Simulation summary

amorphous In-Ga-Zn oxide (In:Ga:Zn = 1:3:2), O vacancy holding one H (charge 0; as H on metal; the missing O was bonded to 1 In and 2 Ga; nearest metals Ga at 1.7 Å, In at 2.2 Å, Ga at 2.8 Å, Ga at 2.8 Å and Ga at 3.3 Å) by HSE06 on r2SCAN geometries (remark: not checked against measurements; a learned potential made the glass; this form is never the stable one in HSE06) => standard deviation of the whole ESR pattern from In, Ga and H hyperfine splittings 143.1 mT, standard deviation of the whole ESR pattern from In, Ga and H hyperfine splittings (without the nucleus that adds most) 8.7 mT, participation ratio of the spin (as a share of a cell of about 170 atoms) 0.022
gallium zinc oxide (amorphous, 2 Ga per 1 Zn), O vacancy holding one H (charge 0; as H on metal; the missing O was bonded to 2 Ga and 1 Zn; nearest metals Ga at 1.8 Å, Ga at 2.0 Å, Zn at 2.4 Å, Ga at 3.6 Å and Ga at 3.6 Å) by HSE06 on r2SCAN geometries (remark: not checked against measurements; a learned potential made the glass; it may ionize in a larger cell; this form is never the stable one in HSE06) => standard deviation of the whole ESR pattern from In, Ga and H hyperfine splittings 169.3 mT, standard deviation of the whole ESR pattern from In, Ga and H hyperfine splittings (without the nucleus that adds most) 28.1 mT, participation ratio of the spin (as a share of a cell of about 170 atoms) 0.022